Calculated properties

Within DFT (r2SCAN), AlMo₄V in #12 is found to have an unscreened free-carrier plasma energy ħω_p of 3.61 eV, a lowest principal unscreened plasma frequency of 3.27 eV, a lowest-energy plasmon of 22.84 eV, an αs (opaque sample) of 38 %, a visible transmittance T_vis at a film thickness of 10 nm of 14 % and a width of the hyperbolic region of 0.00 eV.
Within DFT (r2SCAN), ZnAgZr in #12 is found to have an unscreened free-carrier plasma energy ħω_p of 3.71 eV, a lowest principal unscreened plasma frequency of 3.28 eV, a lowest-energy plasmon of 13.07 eV, a plasmonic quality factor −ε1/ε2 at 633 nm of 0.18, an αs (opaque sample) of 41 % and a visible transmittance T_vis at a film thickness of 10 nm of 25 %.
Within DFT (r2SCAN), Bi₃O₃S in #148 is found to have an unscreened free-carrier plasma energy ħω_p of 1.77 eV, a lowest principal unscreened plasma frequency of 1.58 eV, a lowest-energy plasmon of 9.77 eV, an αs (opaque sample) of 69 %, a visible transmittance T_vis at a film thickness of 10 nm of 69 % and a width of the hyperbolic region of 0.00 eV.
Ru₂VTa₃ in #123 was studied in DFT (r2SCAN), where its unscreened free-carrier plasma energy ħω_p equals 3.76 eV, its lowest principal unscreened plasma frequency equals 2.82 eV, its lowest-energy plasmon equals 16.12 eV, its αs (opaque sample) equals 40 %, its visible transmittance T_vis at a film thickness of 10 nm equals 16 % and its width of the hyperbolic region equals 0.00 eV.
Within DFT (r2SCAN), LaAu10Al2 in Fmmm is found to have an unscreened free-carrier plasma energy ħω_p of 4.57 eV, a lowest principal unscreened plasma frequency of 3.93 eV, a plasmonic quality factor −ε1/ε2 at 633 nm of 0.82, an αs (opaque sample) of 30 %, a visible transmittance T_vis at a film thickness of 10 nm of 28 % and a width of the hyperbolic region of 0.00 eV.
Within DFT (r2SCAN), CoMn₂Si in #139 is found to have an unscreened free-carrier plasma energy ħω_p of 3.07 eV, a lowest principal unscreened plasma frequency of 2.75 eV, a lowest-energy plasmon of 20.45 eV, an αs (opaque sample) of 50 %, a visible transmittance T_vis at a film thickness of 10 nm of 25 % and a width of the hyperbolic region of 0.00 eV.
Within DFT (r2SCAN), In₂Au₈Cu in #71 is found to have an unscreened free-carrier plasma energy ħω_p of 7.22 eV, a lowest principal unscreened plasma frequency of 6.79 eV, a plasmonic quality factor −ε1/ε2 at 633 nm of 1.6, an αs (opaque sample) of 21 %, a visible transmittance T_vis at a film thickness of 10 nm of 38 % and a width of the hyperbolic region of 0.00 eV.
Within DFT (r2SCAN), Ga₃AuPd₄La₂ in #115 is found to have an unscreened free-carrier plasma energy ħω_p of 4.33 eV, a lowest principal unscreened plasma frequency of 3.27 eV, a lowest-energy plasmon of 11.55 eV, a plasmonic quality factor −ε1/ε2 at 633 nm of 0.45, an αs (opaque sample) of 36 % and a visible transmittance T_vis at a film thickness of 10 nm of 36 %.